Simulation summary

- Cu4 In1 Tb1 in F-43m, cubic, silver replacing copper, 1 out of 16: DFT (PBEsol) density of states within about 0.4 eV of the Fermi energy 1.144 states/eV per atom, DOS spin polarization near E_F -84.51 %, total magnetic moment per cell 24.01 μ_B, highest spin moment of any atom 5.879 μ_B
- YbPd in Pm-3m, neutral Yb vacancy, 32-atom cell: r2SCAN meta-GGA (remark: doubtful: the average over energy may be far from the value at the Fermi level itself, and can even change the other way) density of states within about 0.4 eV of the Fermi energy 8.247 states/eV per atom
- Mo3 Se6 Ta1 Te2 in P-6m2, hexagonal: HSE06+D3(BJ) (remark: doubtful: the cell's symmetry or starting geometry may have kept it from a lower structure) density of states within about 0.4 eV of the Fermi energy 0.207 states/eV per atom
- Ag5 Ir8 Rh1 in Amm2, orthorhombic: r2SCAN meta-GGA density of states within about 0.4 eV of the Fermi energy 0.846 states/eV per atom, mixing enthalpy with respect to I4/mmm Ir4Rh3 and I4/mmm Ir4Ag3 66.76 meV per atom
- Hf1 Rh2 Zn1 in P4/mmm, tetragonal, neutral antisite zinc on the rhodium sublattice, 32 atoms/cell: r2SCAN meta-GGA density of states within about 0.4 eV of the Fermi energy 0.350 states/eV per atom
- B4 Fe1 in Pnnm, orthorhombic, nickel replacing iron, 1 out of 8: MS-B86bl density of states within about 0.4 eV of the Fermi energy 0.311 states/eV per atom
- Al2 Cu1 Ti6 in P-62m, hexagonal: BEEF-vdW density of states within about 0.4 eV of the Fermi energy 1.166 states/eV per atom
- As1 Co1 Fe1 La1 N1 in Cmc21, orthorhombic: r2SCAN meta-GGA density of states within about 0.4 eV of the Fermi energy 0.610 states/eV per atom, DOS spin polarization near E_F -28.26 %, highest spin moment of any atom 2.875 μ_B